Calculated properties

We ran harmonic transition-state theory on RPBE//rev-vdW-DF2 on SiH₂I₂* → SiH₂I* + I* on Si-precovered Co/Si-terminated CoSi(100) (13.7 Si/nm²) (cell cross-section 1.17 nm^2) and found that its log10 of the site-normalized backward rate constant in s⁻¹ at unit coverages, 300 °C is -5.5 and its log10 of the reactive sticking probability at 300 °C is -11.8.
We ran harmonic transition-state theory on r²SCAN+rVV10//rev-vdW-DF2 on the loss of one H atom from adsorbed BH₃ to the Ru(0001) surface, leaving BH₂* and H*, at a fluorine precoverage of 11.8 atoms per nm² (cell cross-section 1.02 nm^2) (remark: the same calculation in rev-vdW-DF2 missed its lab check on clean surfaces' barriers; the barrier may be too high, as the path starts above the reactants' lowest state) and found that its log10 of the site-normalized backward rate constant in s⁻¹ at unit coverages, 300 °C is 9.9.
We ran harmonic transition-state theory on rev-vdW-DF2 on the loss of one H atom from adsorbed CH₃CH₂I to the Mo(110) surface, leaving CH₃CHI* and H*, at an oxygen precoverage of 10.7 atoms per nm² (cell cross-section 1.12 nm^2) (remark: this method missed its lab check on clean surfaces' barriers; the layer rearranges into a higher form than its reference, and a lower one may exist; an adsorbed state may be short-lived; the layer rearranges into a lower form than its reference; the layer has a lower arrangement that the search missed; further bonds break past the saddle) and found that its log10 of the site-normalized backward rate constant in s⁻¹ at unit coverages, 300 °C is 6.0.
When the reaction COH* → OH* + C* on Al/Cu-terminated θ-CuAl₂(101) is calculated with harmonic transition-state theory on rev-vdW-DF2 (remark: this method missed its lab check on barriers; the surface itself rearranges; a lower minimum than the products' lies just after the saddle), the log10 of the site-normalized backward rate constant in s⁻¹ at unit coverages, 300 °C is -2.0.